DFT results

Task: estimate the DFT-r2SCAN result for K2TaNbO6 (Cm).
Answer: formation energy -2.9 eV per atom

Q: What does DFT-r2SCAN give for Heusler MgNi2In (Fm-3m)?
A: The density is 7.45 g/cm³, the energy above competing phases is 16 meV/atom, the cohesive energy is 3.53 eV/atom and the states at Fermi level is 0.56 per eV per atom.

Task: estimate the DFT-r2SCAN result for the (021) face of cobalt nickel silicide (CoNi2Si3) (Cmmm).
Answer: surface energy 1.9 J/m²

Task: estimate the DFT-r2SCAN result for the Hf3Ti3C2N3(-112) surface (P1).
Answer: surface energy 1.8 J/m²

Q: What does a search for hops corrected in HSE06 (with a learned potential, which alone relaxed some or all structures) give for calcium molybdenum oxide (Ca3MoO6) (R-3c) (ion: Li, by: interstitial, directions: 1)?
A: The migration barrier for interstitial Li along the easiest path, by HSE06 is 2.19 eV.

Q: What does DFT-r2SCAN give for BaGd4Si3O13 (P63)?
A: The formation energy is -3.5 eV per atom.

Task: estimate the DFT-PBEsol result for Pd16S7 (I-43m).
Answer: bulk modulus 162 GPa

Q: What does DFT-r2SCAN give for intermetallic Cs2KCu44Ag6 (P-3m1)?
A: The mean surface energy of the equilibrium shape is 0.23 J/m², the share of the equilibrium shape on its main form of face is 85 %, the flatness of the equilibrium shape is 10.53, the elongation of the equilibrium shape is 1 and the sphericity of the equilibrium shape is 0.42.

Q: What does r²SCAN+U give for magnesium indium oxide (MgInO2) (R-3m)?
A: The shear modulus is 42 GPa and the Young's modulus is 112 GPa.

Q: What does DFT-r2SCAN give for a dilute Pb impurity in intermetallic YGa2 (P6/mmm)?
A: The heat of solution of Pb on Y's site is 0.94 eV, the heat of solution of Pb on Y's site at saturation is 0.94 eV, the change of volume by one atom of Pb on Y's site is 8.9 Å³ and the binding energy of Pb on Y's site with a vacancy is 0.27 eV.

Task: estimate the DFT-r2SCAN result for barium strontium beryllium fluoride (BaSr3Be4F16) (Pm).
Answer: net magnetic moment 0.0 μB per atom

Q: What does DFT-r2SCAN give for ThCoGeN (P4/nmm)?
A: The net magnetic moment is 0.0 μB per atom.

Q: What does HSEsol give for Ag4SnGe3P4H12I8Br4 (P1)?
A: The formation energy is -0.3 eV per atom.

Q: What does GW (G0W0 from r²SCAN) give for Mg2Zn16P6Se9 (F222) (start: r²SCAN)?
A: The calculated band gap is 2.0 eV.

Q: What does r²SCANh give for RhVO4 (rhodium vanadate) (P21)?
A: The calculated least direct gap is 1.47 eV, the density is 5.99 g/cm³ and the energy above competing phases is 25 meV/atom.

Task: estimate the r²SCAN+U result for Fe3Al2Si3O12 (Cc).
Answer: bulk modulus 179 GPa
Experimentally, Fe3Al2Si3O12 (garnet, Ia-3d) has a bulk modulus of 176 GPa (298 K).